DFT results

| formula | space group | case | theory | remark | result |
|---|---|---|---|---|---|
| NiFeB2(010) | P2_1/m, no. 11 | film 9.1 angstroms in thickness | LDA | doubtful | DOS near E_F (about ±0.2 eV) 0.446 states/eV per atom |
| MgLa3 | - | thin film exposing the (111) face, thickness of about 9 Å, with substitution of the outermost La by Pt | LDA | - | DOS near E_F (about ±0.2 eV) 0.662 states/eV per atom |
| Ni2YGe2 | I4/mmm, no. 139 | - | PBE | - | DOS near E_F (about ±0.2 eV) 0.676 states/eV per atom |
| Ta3B4(010) | Immm, no. 71 | film 8.2 angstroms in thickness | PBE | - | DOS near E_F (about ±0.2 eV) 0.476 states/eV per atom |
| CuAl(11-20) | P-6m2, no. 187 | film 4.1 angstroms in thickness | LDA | - | DOS near E_F (about ±0.2 eV) 0.430 states/eV per atom |
| Ta4GaSe8(001) | F-43m, no. 216 | film 15.5 angstroms in thickness | r²SCAN+rVV10 | - | DOS near E_F (about ±0.2 eV) 0.354 states/eV per atom |
| δ-titanium hydride(111) | Fm-3m, no. 225 | film 12.8 angstroms in thickness | optB88-vdW | - | DOS near E_F (about ±0.2 eV) 0.718 states/eV per atom |
| C54 titanium disilicide(100) | - | film 9.5 angstroms in thickness | PBEsol | - | DOS near E_F (about ±0.2 eV) 0.558 states/eV per atom |
| beta-cobalt aluminide(110) | - | film 10.0 angstroms in thickness | PW91 | - | DOS near E_F (about ±0.2 eV) 0.588 states/eV per atom |
| MnCoAl2 | P4/mmm | (110) surface, 5.9 Å film | PBEsol | - | DOS near E_F (about ±0.2 eV) 0.893 states/eV per atom; spin polarisation near the Fermi level -21.97 %; max. atomic spin moment m_s 2.944 Bohr magnetons |
| copper | - | - | PBE | - | DOS near E_F (about ±0.2 eV) 0.294 states/eV per atom; ⟨v_F⟩ 11.23 10⁵ m/s |
| Ni2PtFe(110) | Pmmm, no. 47 | film 6.4 angstroms in thickness | PBE | - | DOS near E_F (about ±0.2 eV) 1.043 states/eV per atom; spin polarisation near the Fermi level -76.10 %; max. atomic spin moment m_s 3.045 Bohr magnetons |
| barium disilicide | - | thin film exposing the (11-20) face, thickness of about 10 Å, with substitution of the outermost Ba by Sc | PBEsol | - | DOS near E_F (about ±0.2 eV) 0.504 states/eV per atom |
| FeCo(11-20) | R-3m, no. 166 | film 6.2 angstroms in thickness | PBE | - | DOS near E_F (about ±0.2 eV) 1.173 states/eV per atom; spin polarisation near the Fermi level -65.65 %; max. atomic spin moment m_s 2.826 Bohr magnetons |
| silver(001) | - | film 8.1 angstroms in thickness | SCC-DFTB (tight binding) | - | DOS near E_F (about ±0.2 eV) 0.266 states/eV per atom |
| ReMoSe4 | Cm, no. 8 | 2D form, 2-layer | r²SCAN+rVV10 | - | DOS near E_F (about ±0.2 eV) 0.409 states/eV per atom |
| CuNi(110) | Pm-3m, no. 221 | film 7.9 angstroms in thickness | PBEsol | - | DOS near E_F (about ±0.2 eV) 1.375 states/eV per atom; spin polarisation near the Fermi level -58.75 %; max. atomic spin moment m_s 0.332 Bohr magnetons |
| NbTa5C6(010) | C2/m, no. 12 | film 14.3 angstroms in thickness | PBE | - | DOS near E_F (about ±0.2 eV) 0.386 states/eV per atom |
| ordered NbAs0.5P0.5 | Imm2, no. 44 | - | r²SCAN | doubtful | DOS near E_F (about ±0.2 eV) 0.153 states/eV per atom; ⟨v_F⟩ 3.329 10⁵ m/s |
| HfTa2Si6 | C222, no. 21 | - | PBEsol | - | DOS near E_F (about ±0.2 eV) 0.211 states/eV per atom |
| MgIn2 | - | (010) film, about 9 Å thick ({001} on the underlying tetragonal axes) | PBEsol+D3 | - | DOS near E_F (about ±0.2 eV) 0.518 states/eV per atom |
| WNbC2(110) | P4/mmm, no. 123 | film 4.4 angstroms in thickness | PBEsol | - | DOS near E_F (about ±0.2 eV) 0.550 states/eV per atom |
| Rh | Fm-3m | (311) surface, 17.1 Å film | PBEsol | - | DOS near E_F (about ±0.2 eV) 1.462 states/eV per atom |
| 2H-TaS2 | P63/mmc | sheet, 3 layers | r²SCAN | - | DOS near E_F (about ±0.2 eV) 0.716 states/eV per atom |
| AlZnV2(110) | P4/mmm, no. 123 | film 5.5 angstroms in thickness | PBE | - | DOS near E_F (about ±0.2 eV) 1.114 states/eV per atom |
| RhTi(11-20) | P-6m2, no. 187 | film 5.7 angstroms in thickness | PBEsol | - | DOS near E_F (about ±0.2 eV) 1.051 states/eV per atom |
| CoMnHf2 | P4/mmm, no. 123 | - | PBE | - | DOS near E_F (about ±0.2 eV) 0.575 states/eV per atom; ⟨v_F⟩ 2.766 10⁵ m/s |
| IrLaSi3(100) | I4mm, no. 107 | film 4.3 angstroms in thickness | PBE | - | DOS near E_F (about ±0.2 eV) 0.656 states/eV per atom |
| molybdenum tetraphosphide(001) | C2/c, no. 15 | film 10.8 angstroms in thickness | PBE | - | DOS near E_F (about ±0.2 eV) 0.293 states/eV per atom |
| lithium(001) | Fm-3m, no. 225 | film 15.1 angstroms in thickness | SCAN | - | DOS near E_F (about ±0.2 eV) 0.479 states/eV per atom |
| Ni2FeMn(110) | Pmmm, no. 47 | film 8.1 angstroms in thickness | PBEsol | not the ground state | DOS near E_F (about ±0.2 eV) 1.186 states/eV per atom; spin polarisation near the Fermi level -17.78 %; max. atomic spin moment m_s 3.448 Bohr magnetons |
| fcc indium(001) | - | film 7.0 angstroms in thickness | PBE | doubtful | DOS near E_F (about ±0.2 eV) 0.381 states/eV per atom |